First-principles data

Compound, Case, Method, Remark, Result
Bi on Ta's site in amorphous TaC, mean over sites, DFT-r2SCAN, not checked against measurements; a learned potential made the glass; some hops don't start from their lowest state; some hops differ from the host atom's; sites were chosen for an easy hop of the host's atom, solute–vacancy binding energy for an adjacent Ta vacancy (positive = attraction) 0.93 eV
Bi on Ta's site in amorphous Cu50Ta50, mean over sites, RPBE on r²SCAN geometries, not checked against measurements; a learned potential made the glass; only 2 sites gave a value; sites were chosen for an easy hop of the host's atom, solute–vacancy binding energy for an adjacent Ta vacancy (positive = attraction) 0.65 eV
La_Ta in a-Ta40W35Si25, averaged over sites, RPBE on r²SCAN geometries, not checked against measurements; a learned potential made the glass; only 1 site gave a value; sites were chosen for an easy hop of the host's atom, solute–vacancy binding energy for an adjacent Ta vacancy (positive = attraction) 1.85 eV
Bi on Ta's site in amorphous Ru37Ta37N26, mean over sites, DFT-r2SCAN, not checked against measurements; a learned potential made the glass; some hops differ from the host atom's; only 2 sites gave a value; sites were chosen for an easy hop of the host's atom, "solute–vacancy binding energy for an adjacent Ta vacancy (positive = attraction) 0.32 eV; Q − Q_self for the vacancy hop, with Ta as the self-diffusing atom (barrier difference less binding) -1.05 eV"
Mg_Ta in a-TaC, averaged over sites, PBEsol on r²SCAN geometries, not checked against measurements; a learned potential made the glass; some hops don't start from their lowest state; only 2 sites gave a value; sites were chosen for an easy hop of the host's atom, solute–vacancy binding energy for an adjacent Ta vacancy (positive = attraction) 0.07 eV